Ti₂NbGe₂ (P4/mbm), hydrogen interstitial by DFT (r2SCAN) → binding energy of one added H atom 0.69 eV, volume that one added H atom takes up 1.6 Å³, change of the cell's net moment with one H atom added 0.00 μB